Compound; Space group; Theory; Bulk modulus B [GPa]
Cu3O9W2; Pnma, No. 62; r2SCAN+U; 54
Rh3Th7; P63mc, No. 186; DFT-r2SCAN; 78
CaCdO2; P4/mmm, No. 123; DFT-r2SCAN; 131
GeMoO4; C2/m; DFT-PBEsol; 251
Y3InO6; Ia-3; r2SCAN+rVV10; 154
calcite lutetium borate; -; DFT-r2SCAN; 160
Y4NiMn3O12; P-1; DFT-r2SCAN; 187
Ir2Li6Zn; R-3m, No. 166; DFT-r2SCAN; 66
Cd4GeSe6; Cc, No. 9; r2SCAN+rVV10; 38
AsHgSbSn3; P21/m, No. 11; r2SCAN+rVV10; 54
As3CuGe2; Cc, No. 9; r2SCAN+rVV10; 75
CaMnO4Sn; Pmc21, No. 26; r2SCAN+U; 146
Hf2Zr2C3; C2/m; DFT-r2SCAN; 185
Nb5RhTa6; Immm, No. 71; DFT-PBEsol; 206
BSeTa; R-3m, No. 166; r2SCAN+rVV10; 79
Bi2ErIO4; P4/mmm, No. 123; r2SCAN+rVV10; 79
Hf5Si3; P63/mcm, No. 193; DFT-r2SCAN; 147
brownmillerite In2O5Sr2; -; r2SCAN+rVV10; 114
Ca4MgSn3; I4/mcm, No. 140; r2SCAN+rVV10; 41
La3Ta2N6; I4/mmm; DFT-r2SCAN; 172
BeGa2O4; P21/m, No. 11; DFT-r2SCAN; 161
Zr6Tc5Au; P-3m1; DFT-r2SCAN; 175
Hf2ZrGaN; Cmcm; DFT-r2SCAN; 165
CeMg4Rh2; P42/mnm, No. 136; DFT-r2SCAN; 56